First-principles data

LDA run on ordered MoSe0.5Te1.5 [#156], uniaxial [11-20] strain of +0.5% finished: volume = 23.5 Å³/atom
HSE06@PBE run on InB7N8 [Cmm2], at 2 GPa finished: theoretical smallest direct gap = 4.088 eV